Calculated properties

formula & symmetry & system & functional & remark & result & experiment \\
\hline
AlTa$_{5}$ & Cmmm, no. 65 & - & MS-PBEl & - & average DOS within approximately ±0.4 eV of the Fermi level 0.928 states/eV per atom & - \\
SnRhZrLi & F-43m, no. 216 & (001) plane strained biaxially by -2.25% & MVS & - & computed E$_{g}$ 1.4 eV & - \\
Hg$_{5}$MgSe$_{4}$Te$_{2}$ & P3m1, no. 156 & - & SCAN0 & - & computed direct band gap 0.577 eV & - \\
beta1-AlCu$_{3}$ & Fm-3m, no. 225 & +2% uniaxial deformation along [001] & EAM (force field) & - & atomic volume 13 A^3/atom & - \\
CdI2-type HfSe$_{2}$ & - & - & r2SCAN+D3(BJ) & - & lattice constant a 3.744 Å; lattice constant c 6.199 Å; density 7.424 g cm⁻³; average distance from each atom to its closest neighbor 2.662 Å; smallest first-neighbour distance of hafnium 2.662 Å; largest Hf–ligand distance in the first coordination shell 2.662 Å & a = 3.74, c = 6.14 Å (1T), density = 7.46 g/cm³ \\
ordered Sn$_{0.125}$Si$_{0.875}$ & Pmm2, no. 25 & at 1.5 gigapascals & r2SCAN & - & largest Sn–ligand distance in the first coordination shell 2.554 Å; relative volume variation -1.642 % & - \\
PdMoTa$_{4}$ & P4/mmm, no. 123 & - & PBEsol & - & average DOS within approximately ±0.2 eV of the Fermi level 0.894 states/eV per atom; Hill shear modulus 65.89 GPa; E$_{VRH}$ 180.2 GPa; C$_{11}$ 305.6 GPa; C$_{12}$ 202.5 GPa; C$_{13}$ 191.6 GPa & - \\
MoSnY$_{2}$O$_{8}$ & I-4, no. 82 & - & PBEsol & - & total (electronic + ionic) dielectric constant 21 & - \\
Ga$_{2}$PdSc$_{3}$ & P4/mmm, no. 123 & - & PET-OMat-S (machine-learned potential) & - & C$_{44}$ 57.48 GPa; Poisson's ratio ν$_{H}$ in the Hill approximation 0.321; speed of sound (longitudinal, polycrystalline) 4.839 km/s; S-wave velocity of the polycrystalline material 2.487 km/s; θ$_{D}$ from elastic constants 312.2 K & - \\
ordered Cd$_{0.75}$Hg$_{0.25}$Te & R3m, no. 160 & at 0.5 gigapascals & r2SCAN & - & computed E$_{g}$ 0.6 eV & Cd0.75Hg0.25Te (alloy, F-43m): optical gap = 1.03 eV (film, electrodeposited, annealed at 300 C, optical absorption) \\
GaZnCoPt & F-43m, no. 216 & - & HSE06 & not the ground state & computed E$_{g}$ 0.0 eV & - \\
ordered Al$_{0.25}$In$_{0.75}$S & Pm-3m, no. 221 & - & PET-OMat-S (machine-learned potential) & - & Hill shear modulus 20.21 GPa; E$_{VRH}$ 54.27 GPa; C$_{11}$ 84.59 GPa; C$_{12}$ 43.91 GPa; C$_{44}$ 20.12 GPa; Poisson's ratio ν$_{H}$ in the Hill approximation 0.343 & - \\
FeBaTeO$_{6}$ & P312, no. 149 & - & PBEsol & doubtful & atomic volume 14 A^3/atom & - \\
ordered GeS$_{0.2}$Se$_{0.4}$Te$_{0.4}$ & Cm, no. 8 & - & HSE12s & - & effective mass of electrons 0.25 mₑ & - \\
TiTaNbIr & F-43m & -0.5% biaxial strain in the (001) plane & MS1 & - & average DOS within approximately ±0.2 eV of the Fermi level 0.741 states/eV per atom; mean carrier speed at the Fermi energy 3.714 10⁵ m/s; total energy per atom referenced to zero strain 1.058 meV per atom; average in-plane stress (σ$_{xx}$ + σ$_{yy}$)/2 (tensile > 0) -1.904 GPa & - \\
RuLaBa$_{2}$O$_{6}$ & R-3, no. 148 & +2% axial strain along [11-20] at fixed cross-section & r2SCAN & not the ground state & frequency of the lowest Γ-point optical mode (negative values denote imaginary frequencies) 41.24 1/cm & - \\